Formula & Space group & System & Functional & Remark & Work function [eV] \\
\hline
orthorhombic AgAu8In2(001) surface & Immm & 17.7 Å thick film & GGA-PBEsol & - & 4.68 \\
tetragonal AgBaMg(100) surface & I4/mmm & 4.7 Å thick film & N12 & - & 2.37 \\
Co2Ni4Zr & - & (101) surface slab, ~11 Å thick, indexed on the ordered crystal's axes & GGA-PBEsol & - & 4.96 \\
trigonal AsS2Y3(11-20) surface & P-3m1 & 3.9 Å thick film & LDA & - & 3.17 \\
La2CuZnSi2 & P-6m2 & (11-20) surface, 6.2 Å film & r²SCAN & - & 3.59 \\
hexagonal Pd6SnTe2(10-10) surface & P-62m & 19.3 Å thick film & SOGGA & - & 4.56 \\
Sc4Rh5In & P4/mmm & (101) surface, 12.6 Å film & GGA-PBEsol & - & 3.50 \\
monoclinic CuNi(001) surface & C2/m & 4.2 Å thick film & r²SCAN & - & 4.53 \\
tetragonal Cu4NiRh(110) surface & P4/mmm & 5.4 Å thick film & GGA-PBEsol & - & 4.91 \\
TaRu3Ge2 & - & (101) film, about 11 Å thick (on the ordered crystal's own axes), with Ni for the outermost Ru & r²SCAN & - & 4.88 \\
AuCu2Zn & Pmm2 & (110) surface, 4.3 Å film & vdW-DF-C09 & doubtful & 4.64 \\
Ti3Ag & P4/nmm & (100) surface, 7.2 Å film & r²SCAN & doubtful: the cells may differ in a second way, such as a distortion that only some of them made, so their differences needn't come from the stated change & 3.49 \\
orthorhombic Cu2InPt3(010) surface & Cmmm & 12.1 Å thick film & r²SCAN & - & 4.80 \\
tetragonal Fe5Pd2Pt3(110) surface & P4/mmm & 7.6 Å thick film & HSE & - & 4.62 \\
tetragonal GeZr2(100) surface & P4/nmm & 9.8 Å thick film & GGA-PBEsol & - & 3.69 \\
AlGeSc & - & (100) surface slab, thickness: approx. 8 Å, indexing: ordered cell, substitution: Ga for outermost Al & LDA & - & 3.47 \\
PtS4Se2Ta2 & - & 2D sheet & GGA-PBEsol & - & 5.21 \\
WPt12 & Im-3 & (001) surface, 3.7 Å film & GAM & - & 5.19 \\
SrAgIn & P-62m & (10-10) surface, 20.2 Å film & HISS & - & 2.61 \\
tetragonal CoTa2(100) surface & I4/mcm & 6.1 Å thick film & HSE & - & 3.41 \\
Mg3Pd3Ga2 & Cmcm & (001) surface, 6.5 Å film & HSE03 & - & 4.27 \\
AgAuCl4 (silver tetrachloroaurate) & - & Mg(Ag) in a sheet, 1 of 6 replaced & GGA-PBEsol & - & 5.78 \\
LaSc5Al4 & P4/mmm & (110) surface, 9.5 Å film & r²SCAN & - & 3.43 \\
monoclinic LaN3NbZr(100) surface & P2_1/m & 11.2 Å thick film & r²SCAN & - & 2.96 \\